At the r2SCAN level, the (1 1 2) MgTaIr2 surface (I4/mmm) (MgTaIr2 termination above MgTaIr2) shows a surface energy per unit area of 1.99 J/m^2.
At the r2SCAN level, the (0 0 1) CaC2-type BaO2 surface (O termination above Ba) shows a surface energy per unit area of 0.34 J/m^2.
According to r2SCAN+rVV10, the (101) surface of BaMgBiF (P4/nmm) (ending in Bi over MgF) has a surface energy per unit area of 0.71 J/m^2.
At the r2SCAN+U level, the (001) surface of Sr2La2Cr3MoO12 (C2/m) (ending in half a plane of Cr over O) shows a surface energy per unit area of 2.09 J/m^2.
At the r2SCAN level, the (10-11) MoRu3 surface (P63/mmc) (2 Ru termination above MoRu) shows a surface energy per unit area of 3.07 J/m^2.
According to r2SCAN, the (1 0 1) EuSi2 surface (I41/amd) (Eu termination above Si) has a surface energy per unit area of 0.95 J/m^2.
At the r2SCAN level, the (20-1) surface of Hf2Nb2C3 (C2/m) (ending in Hf over C) shows a surface energy per unit area of 3.02 J/m^2.
At the r2SCAN level, the (1 0 0) half-Heusler HfRuSb surface (a half layer of Ru termination above HfSb) shows a surface energy per unit area of 1.52 J/m^2.
According to r2SCAN+rVV10, the (013) surface of DySBr (Pmmn) (ending in Br over half a plane of S, Dy and Br) has a surface energy per unit area of 0.30 J/m^2.
According to r2SCAN, the (1 0 1) K6Pb2O5 surface (P-1) (KPbO termination above O) has a surface energy per unit area of 0.33 J/m^2.
At the r2SCAN+rVV10 level, the (010) surface of MnSb2Te4 (C2/m) (ending in MnSb2Te4 over MnSb2Te4) shows a surface energy per unit area of 0.45 J/m^2.
At the r2SCAN level, the (0 0 1) monoclinic RuP4 surface (a half layer of P termination above P) shows a surface energy per unit area of 1.52 J/m^2.
At the r2SCAN level, the (001) surface of Sc2CoAl4Ge2 (I4/mmm) (ending in Sc over Ge) shows a surface energy per unit area of 1.02 J/m^2.
According to r2SCAN+U, the (0001) CuCoO3 surface (R-3) (Cu termination above 3 O) has a surface energy per unit area of 1.03 J/m^2.
According to r2SCAN, the (1 1 1) L21 Co2NbSn surface (a half layer of Sn termination above Co) has a surface energy per unit area of 2.02 J/m^2.
According to r2SCAN, the (1 0 0) SrP3 surface (C2/m) (P termination above 2 P) has a surface energy per unit area of 0.71 J/m^2.
At the r2SCAN level, the (10-14) NaN3 surface (R-3m) (N termination above NaN) shows a surface energy per unit area of 0.38 J/m^2.
At the r2SCAN level, the (2 1 0) cubic perovskite CsSrF3 surface (a half layer of CsF termination above SrF2) shows a surface energy per unit area of 0.51 J/m^2.
At the r2SCAN level, the (1 0 0) BaSn(PO4)2 surface (C2/m) (O termination above O) shows a surface energy per unit area of 0.99 J/m^2.
According to r2SCAN, the (1 0 1) GdZnAsO surface (P4/nmm) (Gd termination above ZnO) has a surface energy per unit area of 0.92 J/m^2.
According to r2SCAN+U, the (0 1 0) SrNi2(PO4)2 surface (P-1) (NiO termination above O, O, P and O) has a surface energy per unit area of 0.85 J/m^2.
According to r2SCAN+rVV10, the (0 1 0) InSe surface (Pnnm) (Se termination above In) has a surface energy per unit area of 0.67 J/m^2.
According to r2SCAN, the (10-10) LaCrGe3 surface (P63/mmc) (Ge termination above La) has a surface energy per unit area of 0.95 J/m^2.
According to r2SCAN, the (1 1 2) La2Ag3InGa4 surface (P-4m2) (Ag termination above Ga) has a surface energy per unit area of 0.93 J/m^2.